Calculated properties

When a single Cu adatom on Cu(100) with In in a quarter of its top layer is calculated with PBEsol (remark: not checked against measurements; the adatom is metastable, as it's lower once it enters or rearranges the surface; the added element's arrangement is assumed), the minimum activation energy for surface diffusion by hopping is 0.544 eV and the surface exchange barrier is 0.300 eV.

When one Ru atom adsorbed on the Ir(111) slab with an applied equibiaxial tensile strain of 1.5% is calculated with PBEsol (remark: not checked against measurements; functionals disagree on its spin), the minimum activation energy for surface diffusion by hopping is 0.500 eV.

When a single Ru adatom on Ru(0001) with a 3:1 Ru:Zr mixed surface layer is calculated with RPBE (remark: not checked against measurements; the added element's arrangement is assumed), the minimum activation energy for surface diffusion by hopping is 1.155 eV.

When Bi/Co(0001) (single adatom) is calculated with RPBE (remark: the same calculation in r2SCAN+rVV10 missed its lab check on barriers), the minimum activation energy for surface diffusion by hopping is 0.026 eV.

When a single Ru adatom on Ta(110) with Pd in a quarter of its top layer is calculated with PBEsol (remark: not checked against measurements; the added element's arrangement is assumed), the minimum activation energy for surface diffusion by hopping is 1.090 eV and the surface exchange barrier is 0.908 eV.

When one Mo atom adsorbed on two Ta monolayers grown pseudomorphically on W(110) is calculated with PBEsol (remark: not checked against measurements; the added element's arrangement is assumed), the minimum activation energy for surface diffusion by hopping is 0.487 eV.

When a single Cu adatom on the Mo(110) surface alloy with 25 at.% Ni in the outermost layer is calculated with PBEsol (remark: not checked against measurements; the added element's arrangement is assumed), the minimum activation energy for surface diffusion by hopping is 0.548 eV.